{"formula": "triclinic Cd5ZnS2Te4", "sg": "P1", "case": "P_Te (site 3 of 4), site fraction 1/8", "xc": "r²SCAN", "cell length a [Å]": 4.335, "lattice parameter b [Å]": 7.628, "unit-cell edge length c [Å]": 11.63, "⟨d⟩ from the doped site to its 4 NNs [Å]": 2.472, "lattice volume change on a per-atom basis [%]": -3.008}
{"formula": "Ba2InO3Br", "sg": "P4/nmm", "xc": "HSE", "calculated minimum direct band gap [eV]": 3.850}
{"formula": "orthorhombic MoVS3Se", "sg": "Pmm2", "case": "neutral Cu_i, 24-atom host supercell, chemical potentials taken from the elemental phases", "xc": "r²SCAN", "remark": "doubtful: it includes the strain energy of another functional's geometry", "ΔEf [eV]": -0.44}
{"formula": "hexagonal WNi2 (10-10)", "sg": "P6/mmm", "case": "film thickness 14.0 Å", "xc": "PBEsol+SOC", "density of states within about 0.2 eV of the Fermi energy [states/eV per atom]": 0.841}
{"formula": "tetragonal LaCu2GaSn", "sg": "P4/nmm", "case": "neutral Ga_Sn, cell size N_atoms = 30", "xc": "HSE", "density of states within about 0.4 eV of the Fermi energy [states/eV per atom]": 0.374}
{"formula": "hexagonal Ni2Cu3Al3", "sg": "P-62m", "case": "In_Al, site fraction 1/9", "xc": "HSE", "density of states within about 0.4 eV of the Fermi energy [states/eV per atom]": 0.214}
{"formula": "monoclinic CaMg5La2", "sg": "C2/m", "case": "neutral V_La, 32-atom host supercell, chemical potentials taken from the elemental phases", "xc": "HSE", "remark": "doubtful: it includes the strain energy of another functional's geometry", "ΔEf [eV]": 1.90}
{"formula": "RuAl2", "sg": "I4/mmm", "case": "As substituting for Ru, 1 in 9", "xc": "r²SCAN", "energy of substitution [eV]": 4.34}
{"formula": "Mn2Fe2Co", "sg": "Cm", "xc": "HISS", "calculated electronic band gap [eV]": 0.00}
{"formula": "orthorhombic KIO2F2 (100)", "sg": "Pca2_1", "case": "film thickness 4.1 Å", "xc": "HSE", "calculated electronic band gap [eV]": 5.83}
{"formula": "Pb6SSe2Te3", "sg": "P3m1", "case": "In substituting for Pb (site 1 of 6), 1 in 18", "xc": "GGA-PBEsol", "remark": "doubtful", "cell spin magnetic moment [Bohr magnetons]": 0.328, "maximum spin magnetic moment on a single atom [Bohr magnetons]": 0.070}
{"formula": "As4S3Te3", "case": "P substituting for Te (6-fold site) in a sheet, 1 in 6", "xc": "GGA-PBEsol", "energy of substitution [eV]": 0.59}